Crystal & Space group & Theory & Atomic volume [A^3/atom] \\
\hline
Na6Fe5Ag2O10 & P1 & PBE+U & 14.2 \\